ordered Hf0.5Zr0.5Ge0.5Si1.5 (C2, no. 5) was studied in r²SCAN (remark: doubtful: it includes the strain energy of another functional's geometry), where its excess enthalpy over a mechanical mixture of C2 Hf2GeSi3 and C2 Zr2GeSi3 equals 0.833 meV atom⁻¹.